Simulation summary

1. triclinic InRbSn2Te6 in P1, triclinic: HSE06 calculated band gap 1.55 eV
2. cubic BeN2Sc6Zn in Fm-3m, cubic: r2SCAN shear modulus 91.7 GPa, Young's modulus 217 GPa
3. orthorhombic Mo3Nb in Immm, orthorhombic: r2SCAN formation energy -0.09 eV per atom
4. rhombohedral CoFe3LuSc in R3m, rhombohedral: r2SCAN magnetic moment 1.15 μB per atom
5. hexagonal B4N5Ta5Ti2 in P-6m2, hexagonal: r2SCAN formation energy -1.19 eV per atom
6. orthorhombic NiSnTe in Pmn21, orthorhombic: r2SCAN mismatch between the filled Ni d states and copper's 0.73 eV
7. hexagonal B3Os in P-6m2, hexagonal: r2SCAN formation energy -0.07 eV per atom
8. AcTaO4 in I41/a: DD-RSH-CAM with spin-orbit coupling calculated band gap 7.86 eV
9. orthorhombic PdZr in Cmcm, orthorhombic: r2SCAN volume 19.0 Å³ per atom
10. tetragonal F4HgPb in I41/amd, tetragonal: r2SCAN+rVV10 volume 15.4 Å³ per atom
11. cubic TiCl3 (titanium trichloride) in Pm-3m, cubic, double counting: following, kelvin: 600: PBEsol+DMFT at 600 K, paramagnetic paramagnet's gap by DMFT 0.0 eV, mass enhancement by DMFT 2.5, electronic heat capacity coefficient γ by DMFT, per formula unit 18.2 mJ/(mol K²), paramagnet's largest lasting local moment along one axis by DMFT 0.7 μB, largest instantaneous local moment along one axis by DMFT 1.44 μB
12. Cs3Li5Mo4O16 in R3: r2SCAN volume 19.3 Å³ per atom